Within DFT-r2SCAN, Pd substituting for Ir at the (111) coherent twin boundary in Ir (iridium) [Fm-3m] is found to have a Q_Bader(Pd), site nearest the fault plane of 0.03 e, a nearest-neighbour distance of Pd at the site closest to the fault plane of 2.737 Å, a palladium Bader net charge away from the fault (bulk-like site) of 0.05 e, a nearest-neighbor distance of Pd far from the fault of 2.737 Å and a relaxation volume Ω_rel in the bulk-like region distant from the fault of 0.5 Å^3.
Within r2SCAN+rVV10, one Pd atom on free-standing monolayer 1H-MoSe2 with one Mo vacancy (where it lands) is found to have a Pd Bader charge of 0.15 e, a Hirshfeld magnetic moment of Pd of 0.00 μ_B, a M_tot of 0 μ_B, a nearest-neighbor Pd–Se distance of 2.43 Å and a nearest-neighbor Pd–Mo distance of 2.90 Å.